Simulation summary

compound	case	functional	remark	log₁₀(D / cm² s⁻¹) at 100 °C for EF = E_CBM, including trapping at q = -1	log₁₀(D / cm² s⁻¹) at 200 °C for EF = E_CBM, including trapping at q = -1	log₁₀(D / cm² s⁻¹) at 300 °C for EF = E_CBM, including trapping at q = -1	log₁₀(D / cm² s⁻¹) at 400 °C for EF = E_CBM, including trapping at q = -1
H_i in a-Ga2O3	sample-averaged	DD-PBE0 + transition-state theory with r2SCAN prefactors	a learned potential made the glass; the activation energy is too high, to judge by measurements	-33.0	-26.2	-21.9	-18.8